Within rev-vdW-DF2, CH₂C(O)CHC(CH)O on the (0001) surface of ruthenium is found to have a d(C_ads–Ru_surf), shortest of 2.04 Å, a d(O_ads–Ru_surf), shortest of 2.05 Å, a longest C-C bond length in the adsorbate of 1.48 Å and a longest carbon-oxygen bond length in the adsorbate of 1.36 Å.